hexagonal close-packed titanium, Li substitutional (LiTi) | r²SCAN (remark: the same calculation in PBEsol missed its lab check) | isotropic principal value of the elastic dipole (positive if it expands the crystal) -1.4 eV
gas-phase dissociation SiCl2(NCMe) → SiCl(NCMe) + Cl, NCMe: acetonitrile | ωB97M-V//ωB97X-D3(BJ) (remark: not checked against measurements) | bond dissociation energy at 0 K 4.16 eV
AlN (P63mc), slip by 1/3[1-100] on (0001), in the glide set, with 10×10²⁰ free electrons per cm³ | LDA on r2SCAN geometries (remark: not checked against measurements) | unstable stacking fault energy (relaxed only along the normal) 2261 mJ/m² | fault energy after the whole slip (relaxed only along the normal) -67.1 mJ/m²
a-SiO$_{2}$ (4.1 OH/nm²), Hf atom (in C6H16HfN2; bonded to 2 N, and to 2 O of the surface) of the adsorbed product of the step O-H* + O-Hf(NEtMe)3* → (O)2Hf(NEtMe)2* + HNEtMe (earlier: Hf(NEtMe)4 binds at O-H and loses NEtMe as HNEtMe), adsorbed at a surface density of 0.69 × 10¹⁴ per cm² | r2SCAN+rVV10 (remark: one small patch, and a learned potential made the glass; the surface is metastable, as it has a lower form; the product may have lower forms) | bond length Hf-N 1.99 Å | shortest bond length Hf-O (to the surface) 2.01 Å | longest bond length Hf-O (to the surface) 2.03 Å | height above the adsorbate-free surface's top heavy atom 0.0 Å
the transition state for diffusion of F into the stepped Mo(321) surface, 1.8 F atoms/nm², between its most stable site up to 2.15 Å deep and that 2.15 to 4.3 Å deep | rev-vdW-DF2 | largest displacement of a host atom 0.65 Å | strain energy of the host lattice 2.40 eV
hydroxylated monoclinic ZrO2(-111), with 4.5 bridging OH per nm², full inhibitor layer of 3-hexyne (bound by hexyne + H* → C6H11*), 1.33 nm² cell, 3.0 molecules per nm² | rev-vdW-DF2//r2SCAN+rVV10 (remark: r2SCAN+rVV10 missed its lab check on layers' densities and losses; sensitive to the site; this layer may not form) | mean reaction energy per molecule -1.78 eV | reaction energy of putting back the most weakly held molecule -1.83 eV
Cu single atom + 2 V_S2 (adjacent columns) in free-standing 1H-MoS$_{2}$ monolayer | RPBE on r2SCAN+rVV10 geometries (remark: the same calculation in r2SCAN+rVV10 missed its lab check; a lower state that displaces an atom of the sheet isn't counted) | binding energy (at its deepest site, against the free atom, positive if bound) 2.45 eV | energy relative to an adatom on the pristine sheet (at its deepest site) -1.68 eV
the reaction CH2CO* + O* → CHCO* + OH* on Pt(111) | RPBE//rev-vdW-DF2 (remark: not checked against measurements) | reaction energy (each species adsorbed separately) -0.03 eV
amorphous Si$_{3}$N$_{4}$ with surface densities of 4.3 NH$_{2}$ and 4.3 NH per nm², reaction N-H* + Ru(dmbd)(CO)3 → N-Ru(CO)3(dmbd·H)* (Ru(dmbd)(CO)3 = tricarbonyl(2,3-dimethylbutadiene)ruthenium), 1.16 nm² surface unit cell, gas-phase pressure of 10 Pa | transition-state theory on HSE06-D3(BJ)//r2SCAN+rVV10 (remark: r2SCAN+rVV10 missed its lab check on sticking probabilities; a lower path may exist; its edge-sharing tetrahedra may be unusually reactive; one patch of a glass that a learned potential made; the slab has a lower form; with estimated vibrations) | log10 of the rate constant of the reaction from the adsorbed state in s⁻¹ (250 °C) -4.3
tetragonal-phase Hf$_{0.5}$Zr$_{0.5}$O$_{2}$ with space group P42/nmc, epitaxially strained to the (001) plane of the polar phase at +1% biaxial strain, in its own lowest-energy orientation, single Hf$_{16}$Zr$_{16}$O$_{64}$ SQS | r2SCAN+rVV10 (remark: not checked against measurements) | mean optical permittivity 4.89
amorphous InGaZnO4 (cooled at 3 K/ps), O atom (neighbours Ga at 1.80 Å (which has 4 O), Zn at 1.94 Å (4 O), Zn at 1.99 Å (5 O); 3.3 Å from the defect) at an O vacancy (charge 0; the missing O was bonded to 2 In, 1 Ga and 1 Zn; nearest metals Ga at 1.5 Å, Zn at 1.8 Å, In at 2.0 Å, In at 2.5 Å and Zn at 3.3 Å) | LAK ΔSCF on r2SCAN geometries (remark: not checked against measurements; a learned potential made the glass) | core-level O 1s binding-energy shift (relative to its element's mean in the defect-free film) -0.25 eV
HfZrO4 (Cmmm), interstitial Ti | G0W0 from r2SCAN + r2SCAN relaxation energies (remark: a lower state may be missing; less sure for a partly filled d or f shell; an unsure finite-size correction; the host's gap may be too narrow; not converged with the cell's size; not checked against measurements) | transition level above valence band (+4/+3) 2.98 eV
H/Al(111) with 1.2 H atoms nm⁻² adsorbed on the originally clean surface, A = 0.83 nm² per surface cell | rev-vdW-DF2//r2SCAN+rVV10 (remark: r2SCAN+rVV10 missed its lab check on level shifts) | work function 4.21 eV | change in work function from the unmodified surface -0.03 eV
monoclinic (P21/c) ZrO2 with Ta on 12.5% of the cation sites and compensating vacancies on 3.12% of the cation sites, stress-free, one quasi-random Zr27Ta4O64 cell | r2SCAN+rVV10 (remark: not checked against measurements) | energy relative to the polar Pca21 phase -36.5 meV per formula unit
tetragonal Cu$_{2}$LuSi$_{2}$ (I4/mmm), r2SCAN-relaxed structure | PBEsol + Boltzmann transport with a constant relaxation time (remark: the same calculation in r2SCAN missed its lab check on Hall coefficients for a constant mean free path) | ordinary weak-field Hall coefficient at 295 K (negative if electron-like) (field along a) 1.48 ×10⁻¹⁰ m³/C | ordinary weak-field Hall coefficient at 295 K (negative if electron-like) (field along c) 0.451 ×10⁻¹⁰ m³/C | ordinary weak-field Hall coefficient at 295 K (negative if electron-like) (averaged over directions) 1.14 ×10⁻¹⁰ m³/C
gas-phase dissociative ionization e⁻ + Mo(O)Me → MoMe + O⁺ + 2 e⁻ | r2SCAN-D4//ωB97X-D3(BJ) (remark: not checked against measurements) | thermochemical threshold energy at 0 K 19.78 eV
hydroxylated α-Al$_{2}$O$_{3}$(0001) surface with 15.3 bridging OH groups per nm², surface Al atom (bonded to 5 O; 1.4 Å below the adsorbate-free surface's top heavy atom) beside intact adsorbed BCl3, adsorbed at a surface density of 0.73 × 10¹⁴ per cm² | r2SCAN ΔSCF on r2SCAN+rVV10 geometries (remark: its lab check passed, but had no case like this; its calibration, in a metal, may not carry over; a bond of the surface opens) | core-level Al 2p3/2 binding energy (from the vacuum level of the adsorbate-free surface, calibrated to one measured line) 78.00 eV
gaseous NEt, name: ethylnitrene | ωB97M-V without VV10//ωB97X-D3(BJ) (remark: not checked against measurements) | mean static electronic polarizability 5.12 Å³
orthorhombic Pd$_{3}$Sr$_{2}$P$_{3}$ (Immm), relaxed using the r2SCAN functional, a the shortest axis and c the longest | HSE | product ρλ of resistivity and mean free path (constant mean free path, along a) 21.5 ×10⁻¹⁶ Ω m² | product ρλ of resistivity and mean free path (constant mean free path, along b) 22.7 ×10⁻¹⁶ Ω m² | product ρλ of resistivity and mean free path (constant mean free path, along c) 81.8 ×10⁻¹⁶ Ω m² | product ρλ of resistivity and mean free path (constant mean free path, from the conductivity's mean over directions) 29.1 ×10⁻¹⁶ Ω m²
H2Se adsorbed on bare Co(0001), coverage 1.19 per nm², reacted: split into Se (on Co) and 2 × H (on Co), 2 Se-H bonds opened | RPBE (remark: the same calculation in r2SCAN+rVV10 missed its lab check; other products may be lower) | reactive adsorption energy from the gas (negative if exothermic) -2.55 eV
zinc-blende silicon carbide, migration of the La interstitial, path: the lowest for long-range travel, charge +3 | r²SCAN (remark: not checked against measurements) | migration barrier 3.17 eV | migration volume (positive if pressure raises the barrier) 0.7 Å³ | slope of the migration barrier with tensile biaxial strain in the (001) plane (minimum over orientations) -103 meV/% | slope of the migration barrier with tensile biaxial strain in the (001) plane (maximum over orientations) 167 meV/% | slope of the migration barrier with tensile strain under uniaxial stress along [110] (minimum over orientations) -55 meV/% | slope of the migration barrier with tensile strain under uniaxial stress along [110] (maximum over orientations) 207 meV/%
free pair of neutral lutetium and thallium atoms, lowest electronic state found, relative to the separated-atom limit | scalar-relativistic MP2 (remark: not checked against measurements) | interaction energy (0.9 Å apart) 514.9 eV | interaction energy (1 Å apart) 317.3 eV | interaction energy (1.1 Å apart) 201.7 eV
gas-phase reaction LaBr → La + Br | r2SCAN-D4//PBE0-D3(BJ) (remark: not checked against measurements; a ground state's spin is unsure; spin-orbit coupling is treated only roughly) | bond dissociation enthalpy at 298 K 444.5 kJ/mol
hydrogen-covered silicon (111) surface, reaction Si3H8(g) + H* → SiH3* + Si2H6(g) (exchange with a surface group; the molecule's Si atom gives one of its own H atoms to the leaving group, and takes the surface's) at a surface Si atom, lateral cell area of 1.15 nm² | r2SCAN+rVV10 | length of the new Si-Si bond in the product 2.34 Å | length of the new Si-H bond in the product 1.49 Å
gaseous Sb(CF3)3, name: tris(trifluoromethyl)antimony | binary-encounter-Bethe (BEB) theory on Hartree-Fock orbitals with an ωB97M-V threshold (remark: not checked against measurements) | electron-impact ionization rate coefficient (Maxwellian electrons, kT = 2 eV) 9.6e-17 m³/s | electron-impact ionization rate coefficient (Maxwellian electrons, kT = 3 eV) 9.5e-16 m³/s | electron-impact ionization rate coefficient (Maxwellian electrons, kT = 5 eV) 8.2e-15 m³/s | electron-impact ionization rate coefficient (Maxwellian electrons, kT = 10 eV) 6e-14 m³/s
amorphous In-Ga-Zn-O (In:Ga:Zn = 4:1:1), In atom (bonded to 5 O; to 6 O without the defect; 2.57 Å from the defect) at an O vacancy (charge +2; the missing O was bonded to 3 In and 1 Zn; nearest metals In at 2.4 Å, In at 2.6 Å, Zn at 2.6 Å, In at 2.7 Å and In at 3.3 Å) | LAK on r2SCAN geometries (remark: such values missed their lab check, which had only other elements; a learned potential made the glass) | quadrupole coupling C_Q of ¹¹⁵In 348 MHz
atomic O on O-precovered Ru(0001) (10.1 O/nm²), lateral cell area: 1.59 nm² | RPBE//rev-vdW-DF2 (remark: the same calculation in rev-vdW-DF2 missed its lab check on clean surfaces; the clean surface's cell may differ in width) | change in adsorption energy from the clean surface (positive if weaker) 0.78 eV
free pair of neutral krypton and iridium atoms, collision: head-on, energy: CM frame, electronic state: lowest found | scalar-relativistic LDA (remark: not checked against measurements; lacks spin-orbit coupling, which matters here) | distance of closest approach (at 1 eV) 1.972 Å | distance of closest approach (at 3 eV) 1.851 Å | distance of closest approach (at 10 eV) 1.652 Å | distance of closest approach (at 30 eV) 1.431 Å | distance of closest approach (at 100 eV) 1.171 Å
gaseous InMeI, name: iodo(methyl)indium | ωB97X-D3(BJ) | In-C distance 2.189 Å | In-I distance 2.667 Å | C-In-I angle 115 degrees
a 3-atom Ta cluster on bare WC(0001), ending in W, lowest form found, unreacted with the surface | r2SCAN+rVV10 (remark: this method missed its lab check) | binding energy per atom against isolated adatoms (positive if bound) 0.54 eV | energy to detach one atom as an isolated adatom 1.10 eV | energy per atom relative to the bulk metal 1.11 eV | binding energy per atom against free atoms (positive if bound) 7.20 eV
amorphous In-Ga-Zn-O (In:Ga:Zn = 1:1:2), O atom (bonded to 1 In, 1 Ga and 2 Zn at 1.85 to 2.27 Å), quenched structure 2, no defects | r²SCAN (remark: such values missed their lab check; a learned potential made the glass) | quadrupole coupling C_Q of ¹⁷O 3.07 MHz | field-gradient asymmetry η 0.65
gaseous POI2, name: diiodooxophosphorus | binary-encounter-Bethe (BEB) theory on Hartree-Fock orbitals with an ωB97M-V threshold (remark: not checked against measurements) | peak total electron-impact ionization cross section 13.6 Å² | electron energy at the peak of the ionization cross section 63 eV